At the r²SCAN+rVV10 level, a free-standing (101) film of 5 cation layers cut from tetragonal (P42/nmc) ZrO2 (indexed on a 3.6 × 3.6 × 5.2 Å cell, in-plane lattice relaxed, with areas as cut, bare) (remark: not checked against measurements) shows a surface energy γ (mean of both faces) of 1.3 J/m^2, an energy above the bulk monoclinic (P21/c) polymorph of 434.9 meV per cation, an energy of the parent bulk crystal relative to the bulk monoclinic (P21/c) phase of 60.9 meV per cation and a magnitude of the vacuum-level offset between the two faces of 0.00 eV.

According to LDA on r²SCAN+rVV10 geometries, a (100)-cut slab of B1-MgO (Fm-3m) with 8 cationic layers and vacuum on both sides (4 adsorbed HF per face in a 2×2 cell (35 Å²)) (remark: not checked against measurements; it may have no barrier to the lower form; only metastable) has a surface energy γ (mean of both faces, relative to the crystal and free HF at 0 K) of -1.7 J/m^2, an energy relative to the bulk rock salt (Fm-3m) phase and free HF at 0 K of -234.4 meV per cation and an adsorption energy per HF relative to the bare film (negative if favorable) of -1.591 eV.

At the one-shot HSE06 on r²SCAN+rVV10 orbitals and geometries level, an isolated slab with 12 metal-atom layers built from bulk ferroelectric Pca21 HfO2 in the (011) orientation (spontaneous polarization along c, positive termination takes up 1 OH⁻ and negative termination 1 H⁺, both per 37 Å²) (remark: not checked against measurements) shows a surface energy γ (mean of both faces, relative to the crystal and free H2O at 0 K) of 1.1 J/m^2, a formation energy relative to monoclinic P21/c bulk and gas-phase H2O at 0 K of 291.6 meV per cation, an energy of the parent bulk crystal relative to the bulk monoclinic (P21/c) phase of 71.9 meV per cation and a reaction energy relative to the bare film per pair of charges added to the surfaces, with uptake of H2O (negative if favorable) of -3.794 eV.

At the PBEsol on r²SCAN+rVV10 geometries level, a slab model of the antipolar orthorhombic Pbca Hf0.5Zr0.5O2 (100) surface (free-standing, 6 cation layers) (Miller indices referred to a 10.0 × 5.2 × 5.1 Å cell, alternating Hf and Zr planes, under -1.5% biaxial strain, clean surfaces) (remark: not checked against measurements) shows a surface energy γ (mean of both faces, relative to the equally strained crystal) of 1.9 J/m^2, an energy relative to the unstrained bulk monoclinic (P21/c) phase of 579.1 meV per cation, a parent-crystal energy at the film's strain, referenced to the bulk monoclinic P21/c phase at zero strain of 57.7 meV per cation and a magnitude of the vacuum-level offset between the two faces of 0.34 eV.

At the one-shot HSE06 on r²SCAN+rVV10 orbitals and geometries level, a freestanding TiO2 thin film with (001) surfaces and 7 cation layers derived from the orthorhombic α-PbO2-type structure (Pbcn) (clean slab, indexed to a 4.5 × 5.5 × 4.9 Å bulk cell) (remark: not checked against measurements) shows a surface energy γ (mean of both faces) of 1.2 J/m^2.

According to r²SCAN+rVV10, a (0001)-cut slab of B4 (wurtzite, P63mc) GaN with 3 cationic layers and vacuum on both sides (2×2 cell, with 1 × (N³⁻ added on the positive face and N³⁻ taken off on the negative face) per 35 Å² cell) (remark: not checked against measurements; unsure, as the film's gap is nearly or fully closed in r2SCAN+rVV10) has a surface energy γ (mean of both faces) of 3.0 J/m^2, an E − E_bulk(wurtzite, P63mc) of 1094.5 meV per cation and a vacuum level difference between the polar faces (positive minus negative) of -0.69 eV.

According to LDA on r²SCAN+rVV10 geometries, a freestanding (101)-oriented rutile SnO2 (P42/mnm) film 6 cation layers thick (surface oxygen replaced by fluorine (2 F per O), 1 O exchanged per side per 27 Å²) (remark: not checked against measurements) has a surface energy γ (mean of both faces, relative to the crystal and free HF and H2O at 0 K) of 0.7 J/m^2, an energy relative to the bulk rutile (P42/mnm) phase and free HF and H2O at 0 K of 197.3 meV per cation, a reaction energy relative to the bare film per O replaced by 2 F, consuming HF and releasing H2O (negative if favorable) of -1.871 eV and a magnitude of the vacuum-level offset between the two faces of 0.00 eV.

According to r²SCAN on r²SCAN+rVV10 geometries, a free-standing α-Al2O3(01-12) slab (corundum, R-3c) with 10 cation layers (clean slab, indexed to a 4.8 × 4.8 × 13.0 Å bulk cell) (remark: not checked against measurements) has a surface energy γ (mean of both faces) of 2.0 J/m^2, an energy relative to the bulk α (corundum, R-3c) phase of 296.4 meV per cation and a magnitude of the vacuum-level offset between the two faces of 0.00 eV.

According to r²SCAN+rVV10//rev-vdW-DF2, the (201) surface of HfSi [Pnma] (outer planes as cut: HfSi/Hf/Hf/HfSi at depths of 0.0/0.6/0.7/1.3 Å, axes: 6.9 × 3.8 × 5.2 Å) (remark: not checked against measurements) has a surface energy γ (at mid-range chemical potentials) of 3.0 J/m^2.

At the r²SCAN+rVV10//rev-vdW-DF2 level, the (0 1 1) face of NiSi [Pnma] (outer planes as cut: Si2/Si2/Ni2/Ni2 at depths of 0.0/1.0/1.7/2.1 Å, axes: 5.2 × 3.4 × 5.6 Å) (remark: not checked against measurements; the surface reconstructs far from this termination) shows a surface energy γ (at mid-range chemical potentials) of 2.1 J/m^2.

At the rev-vdW-DF2 level, the (1 1 0) face of CuAl2 [I4/mcm] (outer planes as cut: Al2/Al/Cu2/Al at depths of 0.0/1.4/2.1/2.9 Å, axes: 6.0 × 6.0 × 4.9 Å) (remark: not checked against measurements) shows a surface energy γ (at mid-range chemical potentials) of 1.2 J/m^2, a surface energy γ (Al-poor limit) of 1.2 J/m^2 and a surface energy γ (Al-rich limit) of 1.1 J/m^2.